When a neutral cobalt vacancy defect in AgCoAs4 in P2_1/c, no. 14 (24 atoms per supercell, pure elements as reference) is calculated with PBE, the ΔEf is 1.71 eV.
When a sheet of Bi2Te3 in R-3m (2 layers) is calculated with HSE06, the computed lowest direct band-gap energy E_dir is 0.898 eV. Experiment gives bulk Bi2Te3 (R-3m) a smallest direct gap of 0.18 eV.